At the r²SCAN level, Ga₃Nb₅(101) (I4/mcm) (top layer Nb, then Ga) shows an E_surf of 2.26 J m-2.

According to r2SCAN+rVV10, monoclinic As₂Se₃(021) (top layer half a plane of Se, then 2 As (out of As₃Se₂), Se (out of AsSe), AsSe (out of As₂Se), Se, Se, As, half a plane of Se and 2 Se) has an E_surf of 0.45 J m-2.

According to r2SCAN+U, the (11-1) surface of BaNi(SO4)2 (C2/m) (ending in half a plane of BaO2 over SO) has an E_surf of 0.57 J m-2.

According to r²SCAN, MoO₆Sb₂(001) (P1̄) (top layer 4 O, then 4 Sb) has an E_surf of 0.37 J m-2.

At the r²SCAN level, InNbS₂(0001) (P6̄m2) (top layer half a plane of In, then S) shows an E_surf of 0.24 J m-2.

At the r²SCAN level, the (210) surface plane of milotaite (PdSbSe) (top layer 2 Sb, then 2 Pd) shows an E_surf of 0.71 J m-2.

At the r²SCAN level, the (110) surface of Li3NbO4 (I-43m) (ending in Li2O2 over Li2Nb) shows an E_surf of 0.94 J m-2.

According to r²SCAN, trirutile-type Al₂O₆Te(101) (top layer O, then Al, O, O and Te) has an E_surf of 1.52 J m-2.

At the r2SCAN+rVV10 level, NbS₄(111̄) (C2/c) (top layer 3 S, then S) shows an E_surf of 0.15 J m-2.

When Fe (γ, Fm-3m) is measured, the mean surface energy is 2.1 J/m² (polycrystal). At the r²SCAN level, fcc Fe(111) (top layer Fe, then Fe) shows an E_surf of 2.42 J m-2.

According to r²SCAN, C₃Ti₃V(001) (Cmcm) (top layer C3Ti3V, then C3Ti3V) has an E_surf of 1.81 J m-2.

At the r2SCAN+rVV10 level, GeKS₄Y(104̄) (P2₁) (top layer K (out of K₂Y₂), then S, half a plane of K₂Y₂, Ge, 3 S, S, 3 S, Ge, KY₂ (out of K₂Y₂) and Ge) shows an E_surf of 0.38 J m-2.